Computed values

Calculations on the Ne–Mn pair (neutral atoms, isolated) (lowest electronic state found) with scalar-relativistic r²SCAN yield a highest occupied molecular orbital energy at a separation of 2.6 Å of -4.31 eV, a highest occupied molecular orbital energy at a separation of 2.8 Å of -4.38 eV, a highest occupied molecular orbital energy at a separation of 3 Å of -4.44 eV and a highest occupied molecular orbital energy at a separation of 3.25 Å of -4.49 eV.
With r2SCAN, we obtain for an indium–oxygen divacancy (Vac_{In}–Vac_{O}) in bixbyite In2O3 (charge -1, on the In site with 6 O at 2.13 to 2.23 Å) (remark: such values missed their lab check, which had only other elements) an In 3d EB(defective) − EB(pristine) in the initial-state picture for an atom 4.1 Å from the defect centre of -0.74 eV and an In 3d EB(defective) − EB(pristine) in the initial-state picture for an atom 4.2 Å from the defect centre of -0.82 eV.